r2SCAN meta-GGA gives Cd2SnSiP4 (space group I-4) a magnetization M of 0.00 μB per atom. r2SCAN meta-GGA predicts that monoclinic VNi5 (space group C2/m) (remark: the magnetic order is undecided) has a magnetization M of 0.09 μB per atom. the Boltzmann equation for a metal (r²SCAN, scaled by Ziman's formula, with PBEsol's spin-orbit correction) gives Y4SbSe3 (space group R-3m) (spin-orbit: if heavy) an electrical resistivity due to phonon scattering at 77 K in the Ziman approximation, using r2SCAN with any correction for spin-orbit interaction of 9.80 uOhm cm. HSE06 hybrid DFT gives Er2GeO5 (space group P21/c) (remark: 4f levels left out) a calculated minimum vertical gap between the valence and conduction bands of 5.62 eV and a calculated Eg (with SOC) of 5.59 eV. r²SCAN+rVV10 predicts that orthorhombic BaYCuTe3 (space group Cmcm) has a calculated electronic band gap of 0.75 eV. r2SCAN meta-GGA predicts that an orthorhombic Y3Rh6Ga5(021) slab (space group Pmmn) has a γ_surf of 1.52 J m⁻². r²SCAN+U gives triclinic Li5Fe3Sb2O10 (space group P1) a bulk modulus K of 88 GPa. r2SCAN meta-GGA gives a chalcopyrite-type CuPN2(111) slab (remark: may be polar) a γ_surf of 1.71 J m⁻². HSE06, with r²SCAN's spin-orbit correction predicts that monoclinic ZrSi2O6 (space group C2/c) (wavelength: 248, thickness: 2000, diameter: 50, bias: 3, gap: HSE06, bands: semilocal, hole mobility: 70) (remark: with an input set by hand) has a calculated band gap energy Eg of the photodiode material of 6.79 eV. r²SCAN+rVV10 gives monoclinic BaPt2Sb2 (space group C2/m) a magnetization M of 0.00 μB per atom. r2SCAN meta-GGA gives a hexagonal ErMn6Sn6(0001) slab (space group P6/mmm) a γ_surf of 0.83 J m⁻². HSE06 hybrid DFT gives diamond-cubic Ge a calculated minimum vertical gap between the valence and conduction bands of 0.72 eV, a mass density of 5.26 g/cc and a decomposition energy (negative if stable) of -2 meV/atom. Experiment gives it a density of 5.33 g/cm³ (cubic, 298 K). r2SCAN meta-GGA gives Heusler Pd2MnAl (space group Fm-3m) a bandwidth of hyperbolic dispersion of 0.00 eV, a C* of 9.9, a lightness index L* of 75, an a* (+ red, − green) of 5, a CIELAB yellow-blue coordinate b* of 8 and a lowest plasma energy ħω_p over all polarisations of 7.38 eV. r2SCAN meta-GGA gives a triclinic CuV2O6(10-1) slab (space group P-1) an ionisation energy of 7.41 eV. derived from AMSET without the carriers' screening of phonons (r²SCAN's bands fitted to HSE06's, with spin-orbit coupling), and from the phonons' Boltzmann equation (r²SCAN) predicts that tetragonal Cu2BeGeS4 (space group I-4) (temperature: 600, bands: hse06, carriers: holes, doping: 19) has a peak p-type ZT at 600 K with the lattice thermal conductivity scaled from 300 K of 0.268. r²SCAN+rVV10 predicts that monoclinic Cd2Sb2AsCl (space group C2/c) has a mass density of 5.53 g/cc, a decomposition energy (negative if stable) of 34 meV/atom and an E_coh of 2.47 eV atom⁻¹. r2SCAN meta-GGA predicts that tetragonal TaMo2O6 (space group P42/mnm) has a modulus of elasticity in shear of 96 GPa and a modulus of elasticity of 253 GPa. HSE06 hybrid DFT predicts that monoclinic K2AsTe3 (space group P21/c) has a calculated minimum vertical gap between the valence and conduction bands of 1.52 eV. r²SCANh gives orthorhombic LaLuO3 (space group Pnma) a calculated electronic band gap of 5.92 eV. As measured, it has an optical gap of 5.6 eV (perovskite). r2SCAN meta-GGA predicts that BaCu2O2 (space group I41/amd) has a mass density of 5.97 g/cc, a decomposition energy (negative if stable) of -4 meV/atom and an E_coh of 4.58 eV atom⁻¹. r2SCAN meta-GGA predicts that a tetragonal Ba4Bi3O10(110) slab (space group I4/mmm) has a work function of 4.46 eV. r2SCAN meta-GGA gives monoclinic Mg3WO6 (space group P21/c) an enthalpy of formation of -2.72 eV atom⁻¹. r2SCAN meta-GGA predicts that tetragonal Hf2Pt (space group I4/mmm) has a bulk modulus K of 161 GPa. r²SCAN+D4 predicts that Sb4TeS2 (space group R-3m) has an average volume per atom of 28.3 Å3/atom.